First-principles data

formula & case & theory & remark & result \\
\hline
amorphous phase of Nb$_{2}$O$_{5}$ & reaction Nb-O + CH3OH → Nb-OCH3 + H-O of one molecule with one Nb-O bond, for one 1.8 Å Nb–O bond selected for low product energy, attacked Nb coordinated by 5 O, leaving O by 2 Nb, Nb–O–Nb angle 142° & r²SCAN+rVV10 & a learned potential made the glass; other bonds change too; the attacked bond doesn't fully break & zero-point correction to the transition-state energy (relative to the free gas and the empty glass) -0.03 eV; zero-point correction to the reaction energy (from the free gas and the empty glass) 0.10 eV \\
amorphous phase of GeSe$_{2}$ & reaction Ge-Se + HBr → Ge-Br + H-Se of one molecule with one Ge-Se bond, local geometry of one site selected for a low transition state: Ge–Se 2.39 Å, Ge–Se–Ge 103°, 4 Se nearest neighbours at the attacked Ge, 2 Ge at the leaving Se & r²SCAN+rVV10 & a learned potential made the glass; the highest of 3 saddles; a higher saddle may lie on the way; counted from a lower form of the glass & zero-point correction to the transition-state energy (relative to the free gas and the empty glass) 0.01 eV \\
fluorinated ($\bar{1}$11) surface of monoclinic HfO$_{2}$ with 18.3 F atoms per nm² & ligand transfer F* + TiCl4 → Cl* + TiFCl3, which hands Cl to a top Hf atom (originally bonded to 5 F and 3 O; already with 2 Cl in place of as many F; already 2.8 Å from its original site), 1.31 nm^2 surface supercell & r²SCAN+rVV10 & the starting surface has a lower form; the surface is metastable, as it has a lower form & zero-point correction to the transition-state energy (relative to the separated reactants) 0.02 eV; zero-point correction to the reaction energy (from the separated reactants to the separated products) 0.01 eV \\
bond-switch-generated a-SiO$_{2}$ of normal density & reaction Si-O + HCl → Si-Cl + H-O of one molecule with one Si-O bond, local geometry of one site selected for a low transition state: Si–O 1.64 Å, Si–O–Si 113°, 4 O nearest neighbours at the attacked Si, 2 Si at the leaving O & r²SCAN+rVV10 & the glass is a bond-switching model; rough, as the saddle's unstable mode wasn't resolved & zero-point correction to the transition-state energy (relative to the free gas and the empty glass) 0.06 eV \\